Computed values

trigonal Li₂EuSiO₄ (space group P3₁21)
functional: DFT (r2SCAN)
magnetization M: 0.88 Bohr magnetons per atom

cubic CrFeBe₄ (space group F-43m)
functional: DFT (r2SCAN)
magnetization M: 0.00 Bohr magnetons per atom

hexagonal Ti₂OS (space group P6₃/mmc)
functional: DFT (PBE)
magnetization M: 0.00 Bohr magnetons per atom

NpMn2Si2 (space group I4/mmm)
functional: DFT (r2SCAN)
magnetization M: 0.00 Bohr magnetons per atom